First-principles data

Formula	Space group	Theory	Result
Cu4 P3 Se4	P-1	r2SCAN	rms displacement along one axis at 298 K (Cu) 0.155 Å; rms displacement along one axis at 298 K (P) 0.094 Å; rms displacement along one axis at 298 K (Se) 0.106 Å
La4 O4 S2 Se1	Amm2	r2SCAN	rms displacement along one axis at 298 K (La) 0.076 Å; rms displacement along one axis at 298 K (O) 0.087 Å; rms displacement along one axis at 298 K (Se) 0.097 Å; rms displacement along one axis at 298 K (S) 0.107 Å
RhSi	P21/c	r2SCAN	rms displacement along one axis at 298 K (Rh) 0.060 Å; rms displacement along one axis at 298 K (Si) 0.069 Å
Hf1 In1 Mn1 S3	Cmcm	r2SCAN	rms displacement along one axis at 298 K (Mn) 0.116 Å; rms displacement along one axis at 298 K (In) 0.180 Å; rms displacement along one axis at 298 K (Hf) 0.091 Å; rms displacement along one axis at 298 K (S) 0.095 Å
Re3As7	Im-3m	r2SCAN	rms displacement along one axis at 298 K (Re) 0.057 Å; rms displacement along one axis at 298 K (As) 0.064 Å
La2CoIrO6	P21/c	r²SCAN+U	rms displacement along one axis at 298 K (La) 0.077 Å; rms displacement along one axis at 298 K (Co) 0.071 Å; rms displacement along one axis at 298 K (Ir) 0.058 Å; rms displacement along one axis at 298 K (O) 0.087 Å
As3 In4 Sb1	P-43m	r²SCAN+rVV10	rms displacement along one axis at 298 K (In) 0.115 Å; rms displacement along one axis at 298 K (Sb) 0.106 Å; rms displacement along one axis at 298 K (As) 0.105 Å
In2 Se3	R-3c	r²SCAN+rVV10	rms displacement along one axis at 298 K (In) 0.117 Å; rms displacement along one axis at 298 K (Se) 0.104 Å
CmCl3	P63/m	r2SCAN	rms displacement along one axis at 298 K (Cm) 0.097 Å; rms displacement along one axis at 298 K (Cl) 0.108 Å
Ca1 Mn2 O6 Sn1	R3	r²SCAN+U	rms displacement along one axis at 298 K (Ca) 0.079 Å; rms displacement along one axis at 298 K (Mn) 0.067 Å; rms displacement along one axis at 298 K (Sn) 0.060 Å; rms displacement along one axis at 298 K (O) 0.079 Å
Al11 La1 O19 Zn1	P6<sub>3</sub>mc	r2SCAN	rms displacement along one axis at 298 K (La) 0.073 Å; rms displacement along one axis at 298 K (Zn) 0.062 Å; rms displacement along one axis at 298 K (Al) 0.056 Å; rms displacement along one axis at 298 K (O) 0.062 Å
La3 O8 Pb1 V1	Cmcm	r2SCAN	rms displacement along one axis at 298 K (Pb) 0.087 Å; rms displacement along one axis at 298 K (La) 0.076 Å; rms displacement along one axis at 298 K (V) 0.077 Å; rms displacement along one axis at 298 K (O) 0.102 Å
K2NaInP2	Ibam	r²SCAN+rVV10	rms displacement along one axis at 298 K (K) 0.155 Å; rms displacement along one axis at 298 K (Na) 0.131 Å; rms displacement along one axis at 298 K (In) 0.104 Å; rms displacement along one axis at 298 K (P) 0.112 Å
Al1 B1 Mg1 O4	Pnma	r2SCAN	rms displacement along one axis at 298 K (Mg) 0.065 Å; rms displacement along one axis at 298 K (Al) 0.058 Å; rms displacement along one axis at 298 K (B) 0.060 Å; rms displacement along one axis at 298 K (O) 0.061 Å
K<sub>2</sub>Co(SeO<sub>4</sub>)<sub>2</sub>·2H<sub>2</sub>O	P-1	r²SCAN+U	rms displacement along one axis at 298 K (K) 0.145 Å; rms displacement along one axis at 298 K (Co) 0.102 Å; rms displacement along one axis at 298 K (H) 0.184 Å; rms displacement along one axis at 298 K (Se) 0.104 Å; rms displacement along one axis at 298 K (O) 0.136 Å
Cu2 S3 Si1	Cmc2<sub>1</sub>	r2SCAN	rms displacement along one axis at 298 K (Cu) 0.117 Å; rms displacement along one axis at 298 K (Si) 0.081 Å; rms displacement along one axis at 298 K (S) 0.087 Å